Task: estimate the r²SCAN, harmonic result for hexagonal LaErAl4 (space group P6/mmm).
Answer: lowest optical phonon at Γ (negative if imaginary) by r2SCAN 107 cm⁻¹, highest phonon at Γ without the LO shift by r2SCAN 355 cm⁻¹, lowest phonon among the waves that double the cell (negative if imaginary) by r2SCAN 46 cm⁻¹, most imaginary phonon (negative, or 0 if there is none) by r2SCAN 0 cm⁻¹, top of the phonon spectrum by r2SCAN 357 cm⁻¹ and mean phonon frequency by r2SCAN 192 cm⁻¹